Computed values

Crystal	System	Theory	Remark	Surface energy (mean of both faces, relative to the equally strained crystal) [J/m²]	Energy relative to the bulk α (corundum, R-3c) phase without strain [meV per cation]	Energy of the equally strained crystal that it was cut from relative to the bulk α (corundum, R-3c) phase without strain [meV per cation]	Magnitude of the difference between its faces' vacuum levels [eV]
a free-standing (11-20) film of 6 cation layers cut from α (corundum, R-3c) Al2O3	indexed on a 4.8 × 4.8 × 13.0 Å cell, at +2% biaxial strain, bare	PBEsol on r2SCAN+rVV10 geometries	not checked against measurements	2.14	424.1	13.2	0.00